Calculated properties

We ran LAK on r²SCAN geometries on an O atom (neighbours Ga at 1.89 Å (which has 3 O), Ga at 1.91 Å (4 O), In at 2.18 Å (6 O), Zn at 2.45 Å (5 O); 3.21 Å from the defect) at an O vacancy holding one H (charge 0; as H on metal; the missing O was bonded to 3 Ga; nearest metals Ga at 1.9 Å, Ga at 1.9 Å, Ga at 2.0 Å, Ga at 3.3 Å and Ga at 3.3 Å) in amorphous phase of In-Ga-Zn-O with 1:3:2 cation stoichiometry (remark: a learned potential made the glass; it may ionize in a larger cell; this form is never the stable one in HSE06) and found that its spin-up minus spin-down s-electron count in the atomic PAW sphere is 0.010 electrons and its atomic p spin population (PAW sphere) is 0.056 electrons.
When an O atom (bonded to Mo; one of 2 alike) of intact adsorbed MoO2Cl2 on Si(100)-(2×1) slab with one NH2 at the same end of every dimer in a row and one H at the opposite end (coverage 0.85 per nm²) is calculated with r²SCAN+rVV10 (remark: at best metastable, as a reacted form is lower), the length of the O–Mo bond is 1.71 Å and the vertical distance above the highest heavy atom of the adsorbate-free surface is 0.4 Å.
We ran r²SCAN-D4/SMD//B3LYP-D4 on Si–O bond cleavage in the silicon oxynitride cluster model Si(OSiH3)2(NH2)-OSiH3 by HF in aqueous solution (3 further explicit waters, etchant at 1 mol/L, associative path) (remark: this method missed its lab check) and found that its reactant-complex free energy at 25 °C, referenced to the free reactants is 16.4 kJ mol⁻¹, its Gibbs free energy of the first transition state (Si-F bond formation) relative to the separated reactants at 25 °C is 23.9 kJ mol⁻¹, its Gibbs free energy of the first intermediate (adduct) relative to the separated reactants at 25 °C is -29.1 kJ mol⁻¹, its G(TS2) − ΣG(isolated reactants) for the Si–O bond-forming step at 25 °C is -5.6 kJ mol⁻¹, its free energy of intermediate 2 (an adduct) with respect to the isolated reactants at 25 °C is -19.2 kJ mol⁻¹ and its ΔG(separated reactants → TS3) at 25 °C with 3 H transfers in TS3 is 1.8 kJ mol⁻¹.
We ran harmonic transition-state theory on RPBE//rev-vdW-DF2 on the reaction N2H4* → NH2NH* + H* on Ir(111) precovered with 7.8 F per nm² (1.03 nm² cell) (remark: the barrier may be too high, as the path starts above the reactants' lowest state; any barrier to entering the layer is left out) and found that its log10 of the reactive sticking probability at 300 °C, assuming no blocking by the layer is 0.0.
We ran rev-vdW-DF2 on MoCl5(g) + 5/4 Si2H6(g) = Mo(s) + 5/2 SiCl2(g) + 15/4 H2(g) (remark: this method missed its lab check, putting depositions too far uphill) and found that its reaction energy without zero-point or thermal corrections is 0.03 eV, its Gibbs reaction energy at 200 °C, all gases at 1 bar each is -2.62 eV, its Gibbs reaction energy at 300 °C, all gases at 1 bar each is -3.11 eV and its Gibbs reaction energy at 400 °C, all gases at 1 bar each is -3.61 eV.
We ran harmonic transition-state theory on rev-vdW-DF2 on the reaction Ti(N(CH3)2)3(Cp)* + H* → Ti(N(CH3)2)2(Cp)* + HN(CH3)2* on Si-terminated C54-TiSi2(111) (remark: this method missed its lab check on barriers; the saddle is only one stage's, and another may be higher; DFT didn't follow the whole path) and found that its log10 of the forward reaction rate per site in s⁻¹ at unit coverages and 200 °C is 5.5, its log10 of the forward reaction rate per site in s⁻¹ at unit coverages and 300 °C is 7.0, its log10 of the forward reaction rate per site in s⁻¹ at unit coverages and 400 °C is 8.1 and its log10(k_rev/s⁻¹) at 300 °C, per site at unit coverages is 2.4.
We ran PBEsol on rescaled r²SCAN geometries on interstitial B in Al3Sc (Pm-3m) (most stable site, B next to 4 Al and 2 Sc, B taken from B2H6 with release of H2) (remark: not checked against measurements) and found that its solution energy without ZPE correction is 1.62 eV and its ZPE-corrected solution energy (ZPE from r2SCAN) is 1.31 eV.
When hydrogen interstitial (H_i) in amorphous Ga-Zn oxide with Ga:Zn = 2:1 is calculated with HISS (remark: a learned potential made the glass; not checked against measurements; some of its traps are shallow in r2SCAN, and may ionise in a larger cell), the SD over sites of E(OH beside 2 trapped e⁻) − E(hydride) at q = -1 is 0.47 eV.
We ran rev-vdW-DF2//r²SCAN+rVV10 on an inhibitor layer of benzenethiol (bound by PhSH → C6H5S* + ½ H2) on clean Cu(111) (1.48 nm² cell) (remark: r2SCAN+rVV10 missed its lab check on layers' densities and losses; the full layer is bonded otherwise than a lone molecule) and found that its coverage at saturation, defined by site exhaustion or by further molecules gaining over 1.2 eV less than the first is 5.4 molecules per nm².
We ran rev-vdW-DF2 in Quantum ESPRESSO on VASP's geometries on an antiparallel bilayer of GaS on H-MoTe2 in AbA BaaB stacking (sites lettered from the bottom, anions in capitals, strained to a common lattice) (remark: not checked against measurements) and found that its dipole potential step (upper vacuum relative to lower vacuum) is -9.9 mV.
We ran rev-vdW-DF2 on the surface reaction TiH(NH)F_ads → TiHF_ads + NH_ads at the N/Ti-terminated (100) surface of TiN (remark: this method puts whole depositions too far uphill) and found that its reaction energy for separately adsorbed reactants and products is 2.17 eV.
When subsurface interstitial O under the Al/Rh-terminated RhAl(110) surface (the most weakly bound atom of an adsorbed layer of 5.3 O atoms/nm² (4 per cell), with the others left on the surface, most stable site up to 2.15 Å deep) is calculated with BEEF-vdW on rescaled rev-vdW-DF2 geometries (remark: the same calculation in rev-vdW-DF2 missed its lab check on pure metals), the relative energy (on-surface oxygen taken as zero) is 2.20 eV.
When F on O's site next to interstitial H in monoclinic HfO2 (P21/c) (on the O site with 3 Hf neighbours at a mean 2.08 Å, net spin 0 μB at charge 0 and 1 μB at charge -1) is calculated with r2SCAN (remark: one charge is never the lowest (negative U); one charge would lose its carrier to a band; from an extrapolated curve; such values missed their lab check), the E(q = -1, Req of q = 0) − E(q = -1, Req of q = -1) is 0.67 eV and the Huang–Rhys factor in charge state -1, starting from the geometry of charge state 0 is 20.
When an O atom (bonded to 3 In and 1 Zn; 3.40 Å from the defect) at interstitial H (charge +1; as a hydroxyl; nearest metals In at 2.6 Å, In at 2.6 Å, In at 3.0 Å, Ga at 3.2 Å and In at 3.8 Å) in amorphous In-Ga-Zn oxide (In:Ga:Zn = 3:1:1) is calculated with r2SCAN (remark: not checked against measurements; a learned potential made the glass; without the cell's charged background, about 0.2 eV higher per unit of positive charge; with the core hole its sign may differ), the O 1s binding energy shift in the initial-state approximation, relative to the O mean in the pristine film is 0.40 eV and the initial-state chemical shift of the O 1s XPS binding energy from the same atom's defect-free value is 0.03 eV.
When a neutral Ti atom interacting with a neutral Sn atom in vacuum (lowest electronic state found, relative to the separate atoms) is calculated with scalar-relativistic CCSD(T) (remark: not checked against measurements), the interaction energy at a separation of 1.2 Å is 72.57 eV, the interaction energy at a separation of 1.3 Å is 48.60 eV, the interaction energy at a separation of 1.4 Å is 32.44 eV, the interaction energy at a separation of 1.5 Å is 21.40 eV, the interaction energy at a separation of 1.6 Å is 14.09 eV and the interaction energy at a separation of 1.8 Å is 5.575 eV.
When Fe at an interstitial site in quartz (SiO2) (#154) (in its lowest form at each charge) is calculated with r2SCAN (remark: the supercell may bias an open shell's anisotropy; not checked against measurements), the gradient of formation energy against tensile biaxial strain, (001) plane, charge +1, p-type limit (EF at VBM) is -60 meV/%, the strain derivative of the defect formation energy for uniaxial stress along [100] (tensile strain positive), charge state +1, EF at the VBM, minimum over defect orientations is -43 meV/% and the max. dE_f/dε over orientations (uniaxial stress ∥ [100], tensile ε > 0, q = +1, EF = E_VBM) is -16 meV/%.